Q: What does r2SCAN give for Ca5OSe4 [I-4m2]?
A: The lowest optical phonon frequency at Γ (imaginary shown as negative) is 29.41 1/cm.

Task: estimate the r2SCAN result for Zr2As [I4/mmm] (+1% strain applied along the [001] axis) (remark: without LO-TO splitting).
Answer: ω_max(Γ) 283 1/cm

Q: What does SevenNet-0 (machine-learned potential) give for Ti4RhCu3 [P4mm]?
A: The lowest optical phonon frequency at Γ (imaginary shown as negative) is -43.79 1/cm.

Q: What does r2SCAN+SOC give for SrCuSb [P6_3/mmc]?
A: The computed energy gap is 0.0 eV.

Q: What does HSE12s give for SrCd2Bi2 [P-3m1]?
A: The bulk modulus is 36 GPa.

Q: What does optB86b-vdW give for Hf2ZnN [R-3m] (-2.4% isotropic strain within the (0001) plane)?
A: The average volume per atom is 15 Å³ per atom.

Q: What does MACE-MPA-0 (machine-learned potential) give for In6AlP6Sb [R3m]?
A: The polycrystalline shear modulus in the Voigt-Reuss-Hill approximation is 25.77 GPa, the modulus of elasticity (Hill average) is 68.33 GPa, the elastic stiffness constant C11 is 106.5 GPa, the elastic stiffness constant C12 is 49.26 GPa, the elastic stiffness constant C13 is 40.74 GPa and the elastic stiffness constant C33 is 113.4 GPa.

Task: estimate the rVV10 result for silver antimony sulfide (AgSbS2) [Pnma].
Answer: lowest optical phonon frequency at Γ (imaginary shown as negative) 11.15 1/cm

Task: estimate the HSE06 result for Mg2Ru3In [Cmmm].
Answer: computed energy gap 0.0 eV

Q: What does SG4 give for CuZnIn [F-43m]?
A: The lowest optical phonon frequency at Γ (imaginary shown as negative) is 135.3 1/cm.

Task: estimate the PET-MAD-S 1.6 (machine-learned potential) result for In2AlGaSe4 [P1] (-0.8% isotropic strain within the (001) plane).
Answer: average volume per atom 28 Å³ per atom

Task: estimate the r2SCAN result for LaAu4Pd [F-43m].
Answer: calculated density 14.31 g/cc, average nearest-neighbor distance 2.914 Å, unit-cell edge length a 7.828 Å and ⟨d_NN⟩ (Au site, 6-fold coordination) 2.767 Å